* Sc3Pd2Ge4 in C2/m, No. 12, neutral Sc-site vacancy (13-fold site), supercell size: 27 atoms, reference: pure elements: HSE06 hybrid DFT (remark: doubtful: it includes the strain energy of another functional's geometry) formation energy E_f 3.59 eV
* CeNiGa6 in P4/mmm, neutral Ce vacancy, 32-atom cell: HSE06 hybrid DFT DOS within ~0.4 eV of E_F 0.226 states/eV per atom, maximum local spin moment 0.994 μB
* SrMn2Ge2 in Fmmm, No. 69: SevenNet-l3i5 (machine-learned potential) (remark: doubtful: it relaxed to a cell whose proportions differ from the given one's by over 8%) compression modulus 51 GPa
* Mo2Ru3Co3 in P-6m2, No. 187, neutral Mo-site vacancy (site 1 of 2), supercell size: 24 atoms, reference: pure elements: SevenNet-0 (machine-learned potential) formation energy E_f 2.41 eV
* MgHf4N5 in I4/m, No. 87, neutral Hf-site vacancy, calculated in a cell of 30 atoms: SG4 DOS within ~0.4 eV of E_F 0.170 states/eV per atom
* Pt3S4Te2 in C2/m, No. 12, (010) surface, 11.3 Å slab: DFT (PBEsol) DOS within ~0.2 eV of E_F 0.426 states/eV per atom
* CoVS3 in P21/m, No. 11, (100) surface, 17.5 Å slab: GAM (remark: doubtful: it includes the strain energy of another functional's geometry) surface energy γ 0.44 J m-2
* In5Ga2P6As in R3m, No. 160, neutral In-site vacancy (site 1 of 5), supercell size: 42 atoms, reference: pure elements: DFT-LDA (remark: doubtful: it includes the strain energy of another functional's geometry) formation energy E_f 4.18 eV
* NaBeP in P4/nmm, No. 129, (100) surface, 7.5 Å slab: DFT (PBEsol) surface energy γ 0.65 J m-2
* ordered Hf0.6Zr0.4Se1.2Te0.8 in P3m1, No. 156, neutral Se on the Te site (site 1 of 4), calculated in a cell of 45 atoms: HSE06+D3(BJ) DOS within ~0.4 eV of E_F 0.142 states/eV per atom
* Cu7Al in R-3m, (11-20) surface, 5.2 Å film: DFT (PBEsol) WF 4.37 eV
* Ag8Al3 in C2/m, No. 12, neutral Al-site vacancy (next to 12 Ag), 33-atom simulation cell, Al-rich chemical potentials: HSE06 hybrid DFT (remark: doubtful: it includes the strain energy of another functional's geometry) formation energy E_f 0.89 eV